Simulation summary

| compound | symmetry | system | method | remark | surface energy σ [J/m^2] |
|---|---|---|---|---|---|
| (100)-oriented AuPd2Y2 surface | P4/mbm | thickness t = 14.8 Å | DFT-HSE06 | doubtful: it includes the strain energy of another functional's geometry | 1.23 |
| (100)-oriented Rb2GeClBr3 surface | Immm | thickness t = 12.9 Å | DFT-HSE06 | - | 0.12 |
| BaPdGe | P213 | (001) surface, 13.5 Å film | PET-OMat-S (machine-learned potential) | - | 0.66 |
| Ti2TaNbC4 | P4mm | (110) surface, 8.8 Å film | DFT-PBEsol | - | 1.74 |
| La3Co3Bi | P63/m | (0001) surface, 10.6 Å film | HISS | doubtful: it includes the strain energy of another functional's geometry | 1.14 |
| SrLaGa2 | P21/m | (010) surface, 4.3 Å film | HSE12s | doubtful: it includes the strain energy of another functional's geometry | 0.80 |
| (010)-oriented Al2NP surface | Cm | thickness t = 3.5 Å | MACE-MPA-0+D3(BJ) (machine-learned potential) | - | 1.14 |
| (110)-oriented BiAuPd2 surface | Fm-3m | thickness t = 4.6 Å | DFT-HSE06 | doubtful: it includes the strain energy of another functional's geometry | 0.84 |